Within HSE06 on r2SCAN geometries, an In atom (bonded to 5 O; 3.73 Å from the defect) at an O vacancy holding one H (charge -1; as H on metal; the missing O was bonded to 1 In, 1 Ga and 1 Zn; nearest metals Ga at 1.8 Å, Zn at 1.9 Å, In at 2.6 Å, Ga at 2.8 Å and Ga at 3.4 Å) in underdense amorphous InGaZnO4 of density 5.53 g/cm³ (remark: such values missed their lab check, which had only other elements; a learned potential made the glass; metals trap two of the electrons, and in HSE06 such forms are almost never as stable as charge +1) is found to have a C_Q(¹¹⁵In) of 183 MHz.